Computed values

| compound | space group | case | theory | E(ε) − E(0) [meV atom⁻¹] | mean in-plane stress σ∥ (positive = tensile) [GPa] |
|---|---|---|---|---|---|
| hexagonal In₅C₃N | P6₃mc, #186 | (101̄0) in-plane biaxial strain of -1.5% | PET-OMAD-S (machine-learned potential) | 4.345 | -2.814 |